We ran r2SCAN on the (110) face of Zr<sub>2</sub>TaRh (P4/mmm) (thickness t = 9.3 Å) and found that its mean nearest-neighbour distance is 2.780 Å, its slab thickness d between the centres of the outermost atoms is 7.120 Å and its min. internuclear distance is 2.703 Å. We ran PBEsol on a (101) thin film of Ta<sub>2</sub>Al (thickness ≈ 10 Å, B substituted for the outermost Al) and found that its mean nearest-neighbour distance is 2.416 Å, its height difference Δz between the highest and lowest atoms is 8.028 Å and its substituent–host nearest-neighbor distance in the film is 2.256 Å. We ran PBEsol on the (110) face of CoPt<sub>5</sub>Ni<sub>4</sub> (P4/mmm) (thickness t = 3.8 Å) and found that its mean nearest-neighbour distance is 2.501 Å, its slab thickness d between the centres of the outermost atoms is 1.866 Å and its min. internuclear distance is 2.430 Å. We ran PBEsol on the (100) surface of In3Al2P5 (C2/m) (16.2 Å film) and found that its mean nearest-neighbour distance is 2.508 Å, its slab thickness d between the centres of the outermost atoms is 15.33 Å and its min. internuclear distance is 2.286 Å. We ran HSE06 on the (11-20) face of SrMg<sub>5</sub>P<sub>4</sub> (P-3m1) (thickness t = 6.3 Å) and found that its mean nearest-neighbour distance is 2.592 Å, its slab thickness d between the centres of the outermost atoms is 4.464 Å and its min. internuclear distance is 2.481 Å. When the (11-20) face of ZrTiB<sub>4</sub> (P6/mmm) (thickness t = 4.6 Å) is calculated with r2SCAN, the mean nearest-neighbour distance is 1.962 Å, the slab thickness d between the centres of the outermost atoms is 3.307 Å and the min. internuclear distance is 1.701 Å. We ran r2SCAN on the (11-20) surface of Bi2AsS (R-3m) (6.0 Å film) and found that its mean nearest-neighbour distance is 2.731 Å, its slab thickness d between the centres of the outermost atoms is 4.252 Å and its min. internuclear distance is 2.674 Å. When the (001) face of Ca<sub>2</sub>BN<sub>2</sub>F (Pnma) (thickness t = 9.9 Å) is calculated with r2SCAN, the mean nearest-neighbour distance is 1.787 Å, the slab thickness d between the centres of the outermost atoms is 10.95 Å and the min. internuclear distance is 1.326 Å. When the (110) face of Tl<sub>2</sub>Pb<sub>2</sub>Se<sub>3</sub> (C2/m) (thickness t = 12.4 Å) is calculated with HSE06, the mean nearest-neighbour distance is 2.853 Å, the slab thickness d between the centres of the outermost atoms is 10.94 Å and the min. internuclear distance is 2.727 Å. We ran r2SCAN on the (100) face of Ti<sub>2</sub>PtSi<sub>2</sub> (P4/mbm) (thickness t = 6.2 Å) and found that its mean nearest-neighbour distance is 2.464 Å, its slab thickness d between the centres of the outermost atoms is 5.121 Å and its min. internuclear distance is 2.356 Å. We ran r2SCAN on the (110) surface of ScTi4Ir5 (P4/mmm) (8.3 Å film) and found that its mean nearest-neighbour distance is 2.597 Å, its slab thickness d between the centres of the outermost atoms is 6.773 Å and its min. internuclear distance is 2.471 Å. When a (110) thin film of NiAlP (approximately 12 Å thick, indexed in the ordered unit cell, with Ga on the outermost Al sites) is calculated with PBEsol, the mean nearest-neighbour distance is 2.323 Å, the height difference Δz between the highest and lowest atoms is 10.10 Å and the substituent–host nearest-neighbor distance in the film is 2.474 Å. When the (100) surface of TaNb2Ru5 (Pbam) (10.8 Å film) is calculated with r2SCAN, the mean nearest-neighbour distance is 2.564 Å, the slab thickness d between the centres of the outermost atoms is 9.726 Å and the min. internuclear distance is 2.412 Å. When the (100) face of Tl<sub>2</sub>MnSiSe<sub>4</sub> (I-42m) (thickness t = 11.9 Å) is calculated with HSE06 (remark: not the ground state), the mean nearest-neighbour distance is 2.566 Å, the slab thickness d between the centres of the outermost atoms is 10.58 Å and the min. internuclear distance is 2.270 Å. We ran r²SCAN+D3(BJ) on a freestanding sheet of TaMoS<sub>2</sub>Se<sub>2</sub> (Pmc2<sub>1</sub>) (4-layer) and found that its mean nearest-neighbour distance is 2.462 Å, its height difference Δz between the highest and lowest atoms is 22.44 Å and its mean layer spacing is 6.341 Å. When the (010) surface of CoCu2Al4 (Cm) (5.5 Å film) is calculated with PBEsol, the mean nearest-neighbour distance is 2.419 Å, the slab thickness d between the centres of the outermost atoms is 4.200 Å and the min. internuclear distance is 2.325 Å.